Computed values

crystal  symmetry  case  method  calculated E_gap [eV]
BeSiP2  -  (11-20) film, about 11 Å thick (on the ordered crystal's own axes)  LAK  0.55
BiSbGa2Te6  Pm, #6  atomically thin sheet, 1 monolayer  HSE06@PBE  0.59